Calculated properties

| crystal | system | functional | remark | result |
|---|---|---|---|---|
| IrCl3 + CH3CH(CH3)OH → Ir(CH3CH(CH3)O)Cl2 + HCl (protonolysis, gas phase) | - | collision-limit rate theory on PW6B95-D3(BJ)//ωB97X-D3(BJ) | the same calculation in ωB97M-V missed its lab check on rates; no saddle was found, and the real rate may be far lower; needs a change of spin, so may be far slower; the pair may be trapped as a complex; strong spin-orbit coupling is left out | log10 of the upper limit to the high-pressure rate constant (cm³ molecule⁻¹ s⁻¹) for the singlet pathway at 100 °C -13.9; log10 of the upper limit to the high-pressure rate constant (cm³ molecule⁻¹ s⁻¹) for the singlet pathway at 200 °C -13.5; log10 of the upper limit to the high-pressure rate constant (cm³ molecule⁻¹ s⁻¹) for the singlet pathway at 300 °C -13.3; log10 of the upper limit to the high-pressure rate constant (cm³ molecule⁻¹ s⁻¹) for the singlet pathway at 400 °C -13.1 |
| bimolecular gas-phase exchange Al(C$_{2}$H$_{5}$)$_{2}$F + Zn(C$_{2}$H$_{5}$)$_{2}$ → Al(C$_{2}$H$_{5}$)$_{3}$ + Zn(C$_{2}$H$_{5}$)F | - | collision-limit rate theory on CCSD(T)//ωB97X-D3(BJ) | not checked against measurements; no saddle was found, and the real rate may be far lower | log10 of an upper limit on the rate constant (cm³ molecule⁻¹ s⁻¹) at 100 °C in the high-pressure limit -23.8; log10 of an upper limit on the rate constant (cm³ molecule⁻¹ s⁻¹) at 200 °C in the high-pressure limit -20.9; log10 of an upper limit on the rate constant (cm³ molecule⁻¹ s⁻¹) at 300 °C in the high-pressure limit -19.0; log10 of an upper limit on the rate constant (cm³ molecule⁻¹ s⁻¹) at 400 °C in the high-pressure limit -17.6 |
| the gas-phase abstraction SiH(CH3)3 + Br → Si(CH3)3 + HBr | - | collision-limit rate theory on CCSD(T)//ωB97X-D3(BJ) | this method's rates of abstraction were about tenfold off measurements; no saddle was found, and the real rate may be far lower | log10 of an upper limit on the rate constant (cm³ molecule⁻¹ s⁻¹) at 100 °C in the high-pressure limit -12.1; log10 of an upper limit on the rate constant (cm³ molecule⁻¹ s⁻¹) at 200 °C in the high-pressure limit -11.2; log10 of an upper limit on the rate constant (cm³ molecule⁻¹ s⁻¹) at 300 °C in the high-pressure limit -10.6; log10 of an upper limit on the rate constant (cm³ molecule⁻¹ s⁻¹) at 400 °C in the high-pressure limit -10.2 |
| the gas-phase protolysis Cu(iPr-amd) + H2O2 → Cu(OOH) + HiPr-amd | HiPr-amd: N,N'-diisopropylacetamidine, iPr-amd: N,N'-diisopropylacetamidinate | collision-limit rate theory on PBE0-D3(BJ)//ωB97X-D3(BJ) | the same calculation in ωB97M-V missed its lab check on rates; no saddle was found, and the real rate may be far lower; the pair may be trapped as a complex | log10 of an upper limit on the rate constant (cm³ molecule⁻¹ s⁻¹) at 100 °C in the high-pressure limit -14.5; log10 of an upper limit on the rate constant (cm³ molecule⁻¹ s⁻¹) at 200 °C in the high-pressure limit -13.1; log10 of an upper limit on the rate constant (cm³ molecule⁻¹ s⁻¹) at 300 °C in the high-pressure limit -12.1; log10 of an upper limit on the rate constant (cm³ molecule⁻¹ s⁻¹) at 400 °C in the high-pressure limit -11.4 |
| bimolecular gas-phase exchange Hf(CH$_{3}$O)$_{2}$(CH$_{3}$)$_{2}$ + Al(CH$_{3}$)$_{3}$ → Hf(CH$_{3}$O)(CH$_{3}$)$_{3}$ + Al(CH$_{3}$O)(CH$_{3}$)$_{2}$ | - | collision-limit rate theory on PW6B95-D3(BJ)//ωB97X-D3(BJ) | not checked against measurements; no saddle was found, and the real rate may be far lower; the pair may be trapped as a complex | log10 of an upper limit on the rate constant (cm³ molecule⁻¹ s⁻¹) at 100 °C in the high-pressure limit -16.1; log10 of an upper limit on the rate constant (cm³ molecule⁻¹ s⁻¹) at 200 °C in the high-pressure limit -14.6; log10 of an upper limit on the rate constant (cm³ molecule⁻¹ s⁻¹) at 300 °C in the high-pressure limit -13.6; log10 of an upper limit on the rate constant (cm³ molecule⁻¹ s⁻¹) at 400 °C in the high-pressure limit -12.8 |
| bimolecular gas-phase exchange Hf(CH$_{3}$)$_{2}$Cl$_{2}$ + Al(CH$_{3}$)$_{3}$ → Hf(CH$_{3}$)$_{3}$Cl + Al(CH$_{3}$)$_{2}$Cl | - | collision-limit rate theory on PBE0-D3(BJ)//ωB97X-D3(BJ) | not checked against measurements; no saddle was found, and the real rate may be far lower; a second search found a slower path, over a saddle | log10 of an upper limit on the rate constant (cm³ molecule⁻¹ s⁻¹) at 100 °C in the high-pressure limit -13.6; log10 of an upper limit on the rate constant (cm³ molecule⁻¹ s⁻¹) at 200 °C in the high-pressure limit -12.5; log10 of an upper limit on the rate constant (cm³ molecule⁻¹ s⁻¹) at 300 °C in the high-pressure limit -11.8; log10 of an upper limit on the rate constant (cm³ molecule⁻¹ s⁻¹) at 400 °C in the high-pressure limit -11.3 |
| the gas-phase oxidative addition MoHCp(CO)2 + SiH2Cl2 → MoH2(SiHCl2)Cp(CO)2 | - | collision theory for hard spheres 5 Å across | not checked against measurements; no saddle was found, and the real rate may be far lower; may be far slower at low pressure | log10 of an upper limit on the rate constant (cm³ molecule⁻¹ s⁻¹) at 100 °C in the high-pressure limit -9.6; log10 of an upper limit on the rate constant (cm³ molecule⁻¹ s⁻¹) at 200 °C in the high-pressure limit -9.5; log10 of an upper limit on the rate constant (cm³ molecule⁻¹ s⁻¹) at 300 °C in the high-pressure limit -9.5; log10 of an upper limit on the rate constant (cm³ molecule⁻¹ s⁻¹) at 400 °C in the high-pressure limit -9.4 |
| gas-phase reaction TiH$_{2}$F$_{2}$ + H$_{2}$ → TiH$_{3}$F + HF | - | collision-limit rate theory on PBE0-D3(BJ)//ωB97X-D3(BJ) | the same calculation in ωB97M-V missed its lab check on rates; no saddle was found, and the real rate may be far lower | log10 of an upper limit on the rate constant (cm³ molecule⁻¹ s⁻¹) at 100 °C in the high-pressure limit -39.0; log10 of an upper limit on the rate constant (cm³ molecule⁻¹ s⁻¹) at 200 °C in the high-pressure limit -32.5; log10 of an upper limit on the rate constant (cm³ molecule⁻¹ s⁻¹) at 300 °C in the high-pressure limit -28.2; log10 of an upper limit on the rate constant (cm³ molecule⁻¹ s⁻¹) at 400 °C in the high-pressure limit -25.3 |
| formation of SiH(CH$_{2}$)(CH$_{3}$)$_{2}$ and HBr from SiH(CH$_{3}$)$_{3}$ and a free Br atom via gas-phase abstraction | - | collision-limit rate theory on ωB97M-V//ωB97X-D3(BJ) | no saddle was found, and the real rate may be far lower; a second search found a slower path, over a saddle | log10 of an upper limit on the rate constant (cm³ molecule⁻¹ s⁻¹) at 100 °C in the high-pressure limit -16.5; log10 of an upper limit on the rate constant (cm³ molecule⁻¹ s⁻¹) at 200 °C in the high-pressure limit -14.5; log10 of an upper limit on the rate constant (cm³ molecule⁻¹ s⁻¹) at 300 °C in the high-pressure limit -13.2; log10 of an upper limit on the rate constant (cm³ molecule⁻¹ s⁻¹) at 400 °C in the high-pressure limit -12.3 |
| gas-phase metathesis of RuCl2(CO)3 with SiH3N(CH3)2 to form Ru(N(CH3)2)Cl(CO)3 and SiH3Cl | - | collision-limit rate theory on r2SCAN-D4//ωB97X-D3(BJ) | not checked against measurements; no saddle was found, and the real rate may be far lower; the pair may be trapped as a complex | log10 of an upper limit on the rate constant (cm³ molecule⁻¹ s⁻¹) at 100 °C in the high-pressure limit -9.6; log10 of an upper limit on the rate constant (cm³ molecule⁻¹ s⁻¹) at 200 °C in the high-pressure limit -9.7; log10 of an upper limit on the rate constant (cm³ molecule⁻¹ s⁻¹) at 300 °C in the high-pressure limit -9.7; log10 of an upper limit on the rate constant (cm³ molecule⁻¹ s⁻¹) at 400 °C in the high-pressure limit -9.8 |
| the gas-phase ligand exchange CuI + AlH(CH3)2 → CuH + Al(CH3)2I | - | collision-limit rate theory on r2SCAN-D4//ωB97X-D3(BJ) | not checked against measurements; no saddle was found, and the real rate may be far lower; the pair may be trapped as a complex | log10 of an upper limit on the rate constant (cm³ molecule⁻¹ s⁻¹) at 100 °C in the high-pressure limit -9.5; log10 of an upper limit on the rate constant (cm³ molecule⁻¹ s⁻¹) at 200 °C in the high-pressure limit -9.6; log10 of an upper limit on the rate constant (cm³ molecule⁻¹ s⁻¹) at 300 °C in the high-pressure limit -9.6; log10 of an upper limit on the rate constant (cm³ molecule⁻¹ s⁻¹) at 400 °C in the high-pressure limit -9.6 |
| the gas-phase oxidative addition Ir(MeCp) + GeH4 → IrH(GeH3)(MeCp) | - | collision theory for hard spheres 5 Å across | not checked against measurements; no saddle was found, and the real rate may be far lower; needs a change of spin, so may be far slower; may be far slower at low pressure | log10 of the upper limit to the high-pressure rate constant (cm³ molecule⁻¹ s⁻¹) for the singlet pathway at 100 °C -9.5; log10 of the upper limit to the high-pressure rate constant (cm³ molecule⁻¹ s⁻¹) for the singlet pathway at 200 °C -9.5; log10 of the upper limit to the high-pressure rate constant (cm³ molecule⁻¹ s⁻¹) for the singlet pathway at 300 °C -9.5; log10 of the upper limit to the high-pressure rate constant (cm³ molecule⁻¹ s⁻¹) for the singlet pathway at 400 °C -9.4 |
| formation of Al(CH$_{3}$)$_{2}$ and HBr from AlH(CH$_{3}$)$_{2}$ and a free Br atom via gas-phase abstraction | - | collision-limit rate theory on PBE0-D3(BJ)//ωB97X-D3(BJ) | no saddle was found, and the real rate may be far lower; the pair may be trapped as a complex | log10 of an upper limit on the rate constant (cm³ molecule⁻¹ s⁻¹) at 100 °C in the high-pressure limit -9.4; log10 of an upper limit on the rate constant (cm³ molecule⁻¹ s⁻¹) at 200 °C in the high-pressure limit -9.4; log10 of an upper limit on the rate constant (cm³ molecule⁻¹ s⁻¹) at 300 °C in the high-pressure limit -9.3; log10 of an upper limit on the rate constant (cm³ molecule⁻¹ s⁻¹) at 400 °C in the high-pressure limit -9.3 |
| the gas-phase protolysis Sc(OH)2Br + H2O → Sc(OH)3 + HBr | - | collision-limit rate theory on PW6B95-D3(BJ)//ωB97X-D3(BJ) | the same calculation in ωB97M-V missed its lab check on rates; no saddle was found, and the real rate may be far lower; a structure keeps a stray imaginary mode | log10 of an upper limit on the rate constant (cm³ molecule⁻¹ s⁻¹) at 100 °C in the high-pressure limit -17.1; log10 of an upper limit on the rate constant (cm³ molecule⁻¹ s⁻¹) at 200 °C in the high-pressure limit -15.4; log10 of an upper limit on the rate constant (cm³ molecule⁻¹ s⁻¹) at 300 °C in the high-pressure limit -14.3; log10 of an upper limit on the rate constant (cm³ molecule⁻¹ s⁻¹) at 400 °C in the high-pressure limit -13.5 |
| bimolecular gas-phase exchange ZrCl$_{4}$ + In(CH$_{3}$)$_{3}$ → Zr(CH$_{3}$)Cl$_{3}$ + In(CH$_{3}$)$_{2}$Cl | - | collision-limit rate theory on CCSD(T)//ωB97X-D3(BJ) | not checked against measurements; no saddle was found, and the real rate may be far lower | log10 of an upper limit on the rate constant (cm³ molecule⁻¹ s⁻¹) at 100 °C in the high-pressure limit -12.9; log10 of an upper limit on the rate constant (cm³ molecule⁻¹ s⁻¹) at 200 °C in the high-pressure limit -12.0; log10 of an upper limit on the rate constant (cm³ molecule⁻¹ s⁻¹) at 300 °C in the high-pressure limit -11.4; log10 of an upper limit on the rate constant (cm³ molecule⁻¹ s⁻¹) at 400 °C in the high-pressure limit -11.0 |
| gas-phase abstraction Ru(C2H5)Cp(CO)2 + Br → Ru(CH3CH)Cp(CO)2 + HBr | - | collision-limit rate theory on PW6B95-D3(BJ)//ωB97X-D3(BJ) | not checked against measurements; no saddle was found, and the real rate may be far lower | log10 of an upper limit on the rate constant (cm³ molecule⁻¹ s⁻¹) at 100 °C in the high-pressure limit -12.9; log10 of an upper limit on the rate constant (cm³ molecule⁻¹ s⁻¹) at 200 °C in the high-pressure limit -11.7; log10 of an upper limit on the rate constant (cm³ molecule⁻¹ s⁻¹) at 300 °C in the high-pressure limit -11.0; log10 of an upper limit on the rate constant (cm³ molecule⁻¹ s⁻¹) at 400 °C in the high-pressure limit -10.4 |